Compound, Symmetry, System, Functional, Remark, Result
cubic Bi3Co3O11, #201, -, DFT-r2SCAN, the magnetic order is undecided, net spin moment 0.12 μB per atom
hexagonal TiTa3N4, #187, -, DFT-PBEsol, -, V/N 10.4 Å^3/atom
tetragonal BePt3S4, #131, -, DFT-r2SCAN, -, theoretical electronic band gap 1.01 eV
hexagonal Ta2CuC, #194, -, DFT-r2SCAN, -, crystal density 13.22 g/cm^3; crystal binding energy relative to isolated atoms 7.15 eV atom⁻¹; DOS at EF 0.517 per eV per atom
Re7Ir, P-3m1, -, DFT-r2SCAN, -, formation energy per atom -0.11 eV atom⁻¹
monoclinic Tl2MoO4, #5, -, r2SCAN+U, -, crystal density 6.91 g/cm^3; signed distance to the hull of all other phases (positive above) -82 meV atom⁻¹
rhombohedral Hf2B2N, #166, -, DFT-r2SCAN, -, crystal density 12.32 g/cm^3; signed distance to the hull of all other phases (positive above) 19 meV atom⁻¹; crystal binding energy relative to isolated atoms 7.37 eV atom⁻¹; DOS at EF 0.13 per eV per atom
monoclinic MgIn4Se7, #4, (30-2) slab, DFT-r2SCAN, -, surface energy 0.41 J/m²
triclinic HBO2, #1, (1-20) slab, DFT-r2SCAN, -, surface energy 0.32 J/m²
SrMg(TeO3)2, P21/c, -, a fit to the RPA's screening (on r2SCAN's bands), -, inverse range of the dielectric screening 1.34 Å⁻¹
TlNbO2F2, Pc, -, DFT-r2SCAN, -, net spin moment 0.00 μB per atom
hexagonal Sc4SiB4S, #187, (20-23) slab, DFT-r2SCAN, -, surface energy 1.70 J/m²